Simulation summary

Li2AgTaSeS3 (P1, triclinic) by r2SCAN (remark: doubtful: it includes the strain energy of another functional's geometry) -> formation energy -0.9 eV atom⁻¹
Ta5Ag3 (C2/m) by r2SCAN -> D(E) averaged from about 0.2 eV below to about 0.2 eV above EF 0.806 states/eV per atom